Calculated properties

Formula, Case, Method, Remark, Result
α-Ge, "nearest-neighbor Bi_Ge–C_Ge pair, total magnetic moment 1 μB for q = 0 and 0 μB for q = -1", DD-r2SCAN, such values missed their lab check, E_abs for electron photoemission to the conduction band from q = -1 (vertical) 0.21 eV; vertical emission energy for radiative capture of a hole by the defect in charge state -1 0.49 eV
beta-Ga2O3, "C_i defect, net charge +4 per defect, number density 1 x 10^20/cm^3, scattering by free charge carriers excluded", PBEsol (partly with r2SCAN force constants) + T-matrix and Boltzmann transport, "the same calculation in r2SCAN missed its lab check on dopants that give free carriers; the defect's scattering is probably a little low; the longest shear waves are probably too slow; rough, as a distortion around the defect is nearly unstable", average inverse phonon lifetime due to defects at 1 THz 450 ns⁻¹